Q: What does r²SCAN give for an AgCd2InSe4(001) slab (I-42m, No. 121)?
A: The surface energy per unit area is 0.43 J/m2.

Q: What does r²SCAN give for BaSnS3 (P212121)?
A: The E_ST(h⁺) is 0.419 eV and the energy of the self-trapped hole level above the valence band maximum is 1.24 eV.

Q: What does r2SCAN+rVV10 give for 1:2 ordered perovskite barium magnesium niobate?
A: The G-modulus is 91 GPa and the Young's modulus of elasticity is 227 GPa.

Task: estimate the r2SCAN+U result for Mg7CoMo16O32 (I-42m, No. 121).
Answer: maximum on-site magnetic moment 2.50 μB, saturation magnetic polarisation J_s 0.05 T and energy of the lowest non-ferromagnetic order relative to the ferromagnetic state -211 meV per magnetic atom

Task: estimate the an optimally tuned hybrid result for NaSi2N3 (Cmc2_1, No. 36).
Answer: calculated electronic band gap 6.70 eV

Q: What does a hydrogen-like model (on r2SCAN's band mass) give for the lithium interstitial in HgGa4Sb4Te (R3m, No. 160) (remark: a hydrogen-like estimate)?
A: The E_C − E_D is 0.00 eV and the deepest defect level measured from the nearest band edge is 0.00 eV.

Q: What does r²SCAN give for interstitial F in Pd6B (C2/c)?
A: The binding energy (BE) of one additional F atom is -0.31 eV, the lattice volume expansion due to a single fluorine interstitial is 14.4 Å^3 and the change in total magnetic moment of the cell on adding one F atom is 0.00 μB.

Q: What does r2SCANh give for VAl35As18P18 (Pm, No. 6) (remark: the magnetic order is undecided)?
A: The maximum on-site magnetic moment is 1.81 μB and the saturation magnetic polarisation J_s is 0.01 T.